Calculated properties

Br6MnNa2Pb (space group R3, No. 146), neutral V_Na defect (site 2 of 2), 30-atom cell / r2SCAN / theoretical largest Eg near the Fermi energy 2.533 eV / theoretical HOMO-LUMO energy gap ΔEHL 0.000 eV